Computed values

rupture of the Si–N linkage upon OH⁻ attack on Si(NHSiH₃)(NH₂)₂–NHSiH₃ (a molecular model of silicon nitride) in aqueous media, explicit solvation by 3 further H2O, 1 mol dm⁻³ etchant, by an associative mechanism / LC-ωPBE-D3(BJ)/SMD//B3LYP-D4 (remark: this method missed its lab check; the change with temperature is unreliable; ωB97M-V's Si-N barriers are far below those from measured etch rates) / common logarithm of the transition-state theory (TST) rate per bond per second in 1 molar etchant at 80 °C: 1.9